Crystal & Symmetry & Theory & Remark & ΔE$_{mix}$ vs. R3m CaY$_{3}$In$_{8}$ and R3m CaLa$_{3}$In$_{8}$ [meV per atom] \\
\hline
CaLa$_{2}$YIn$_{8}$ & R3m, no. 160 & BLYP & doubtful: it includes the strain energy of another functional's geometry & 6.603 \\